{"formula": "CsNO₂ (caesium nitrite)", "sg": "#152", "xc": "r2SCAN+rVV10", "rigidity modulus [GPa]": 9, "E-modulus [GPa]": 23}
{"formula": "CaGdCu₂Ge₂", "sg": "#164", "xc": "r²SCAN", "rigidity modulus [GPa]": 41.1, "E-modulus [GPa]": 104}
{"formula": "Li₄Ca₃SnBi₂", "sg": "#107", "xc": "r2SCAN+rVV10", "rigidity modulus [GPa]": 25.2, "E-modulus [GPa]": 60.6}
{"formula": "Tl₄PbSe₄", "sg": "#14", "xc": "r2SCAN+rVV10", "rigidity modulus [GPa]": 10.8, "E-modulus [GPa]": 28.3}
{"formula": "Cs₂PdF₄", "sg": "#136", "xc": "r2SCAN+rVV10", "rigidity modulus [GPa]": 8, "E-modulus [GPa]": 20}
{"formula": "Mn₆RhAl₃", "sg": "#166", "xc": "r²SCAN", "rigidity modulus [GPa]": 46, "E-modulus [GPa]": 121}
{"formula": "LaBi₂O₄I", "sg": "#123", "xc": "r²SCAN", "rigidity modulus [GPa]": 35, "E-modulus [GPa]": 90}
{"formula": "VCr₄Al₂C₃", "sg": "#166", "case": "spin-unpolarized", "xc": "r²SCAN", "rigidity modulus [GPa]": 142, "E-modulus [GPa]": 350}
{"formula": "Na3YCl6", "sg": "R-3", "xc": "PBE", "rigidity modulus [GPa]": 8.1, "E-modulus [GPa]": 21}
{"formula": "Pb2MgWO6", "sg": "Fm-3m", "xc": "r²SCAN", "rigidity modulus [GPa]": 72, "E-modulus [GPa]": 185}
{"formula": "Ni₂Se₃S", "sg": "#148", "case": "spin-unpolarized", "xc": "r2SCAN+rVV10", "rigidity modulus [GPa]": 38.1, "E-modulus [GPa]": 102}
{"formula": "SrCo₃(P₂O₇)₂", "sg": "#14", "xc": "r2SCAN+U", "rigidity modulus [GPa]": 49, "E-modulus [GPa]": 127}
{"formula": "CuNiPd2Te2", "sg": "P-4m2", "xc": "r²SCAN", "rigidity modulus [GPa]": 17, "E-modulus [GPa]": 49}
{"formula": "GdIr3BeB", "sg": "P63/mmc", "xc": "r²SCAN", "rigidity modulus [GPa]": 128, "E-modulus [GPa]": 324}
{"formula": "PrIrSi₃", "sg": "#107", "xc": "PBE", "rigidity modulus [GPa]": 65, "E-modulus [GPa]": 166}
{"formula": "LaZn2Al2", "sg": "I4/mmm", "xc": "r²SCAN", "rigidity modulus [GPa]": 54, "E-modulus [GPa]": 134}
{"formula": "Ni₂VAl", "sg": "#225", "xc": "r²SCAN", "rigidity modulus [GPa]": 64, "E-modulus [GPa]": 175}
{"formula": "TiAu₄", "sg": "#87", "xc": "PBE", "rigidity modulus [GPa]": 39.8, "E-modulus [GPa]": 110}
{"formula": "ZnAlSbTe", "sg": "R3m", "xc": "r2SCAN+rVV10", "rigidity modulus [GPa]": 29, "E-modulus [GPa]": 73}
{"formula": "Gd₂Rh₆B", "sg": "#225", "xc": "r²SCAN", "rigidity modulus [GPa]": 79, "E-modulus [GPa]": 207}
{"formula": "LuIrIn5", "sg": "P4/mmm", "xc": "r²SCAN", "rigidity modulus [GPa]": 35, "E-modulus [GPa]": 92}
{"formula": "Au3Cd", "sg": "Pm-3m", "xc": "r²SCAN", "rigidity modulus [GPa]": 16, "E-modulus [GPa]": 47}
{"formula": "KBaTa2O6", "sg": "Fm-3m", "xc": "r²SCAN", "rigidity modulus [GPa]": 120, "E-modulus [GPa]": 300}
{"formula": "NaTaN₂", "sg": "#166", "xc": "r²SCAN", "rigidity modulus [GPa]": 107, "E-modulus [GPa]": 258}